Calculated properties

With r2SCAN and r2SCAN+rVV10, we obtain for PS3F [Pc] a high-frequency relative permittivity of 3.93, an ε_0 − ε_∞ of 0.80, an index of refraction of 1.98, a refractive index anisotropy (Δn) of 0.182, a sub-bandgap reflectance of 0.108 and an electronic contribution to the polarizability of 13.2 Å³ per formula unit.

Calculations on SrGa2P2 [R-3m] with HSE yield a high-frequency relative permittivity of 10.1, an index of refraction of 3.18, a refractive index anisotropy (Δn) of 0.092, a sub-bandgap reflectance of 0.272 and an electronic contribution to the polarizability of 20.1 Å³ per formula unit.

With r2SCAN and r2SCAN+rVV10, we obtain for Y2SnTe4 [C2/m] a high-frequency relative permittivity of 10.9, an ε_0 − ε_∞ of 19.3, an index of refraction of 3.31, a refractive index anisotropy (Δn) of 0.328, a sub-bandgap reflectance of 0.287 and an electronic contribution to the polarizability of 45.0 Å³ per formula unit.

Calculations on Sr3Y2Ge3O12 [Ia-3d] with HSE yield a high-frequency relative permittivity of 3.22, an index of refraction of 1.79, a refractive index anisotropy (Δn) of 0.000, a sub-bandgap reflectance of 0.081 and an electronic contribution to the polarizability of 28.6 Å³ per formula unit.